Calculated properties

Ba2La2O5 (space group P-3m1, trigonal) by r2SCAN+rVV10 -> enthalpy of formation -3.19 eV per atom
Al5As3SeS2 (space group Pmc21, orthorhombic), (110) slab by r2SCAN+rVV10 -> specific surface energy 0.69 J/m^2
Ti3Nb2B4C4 (space group R-3m) by PBEsol -> ρ 5.67 g/cm3, energy above the convex hull of competing phases 212 meV per atom, density of states at the Fermi level 0.30 per eV per atom
K4(HNO3)3(NO3)4 (space group P1, triclinic) by HSE06 -> calculated electronic band gap 4.45 eV